DFT results

NaZnO4 (P2/m) was studied in SevenNet-l3i5 (machine-learned potential) (remark: without LO-TO splitting), where its top zone-centre optical mode equals 1030 cm⁻¹.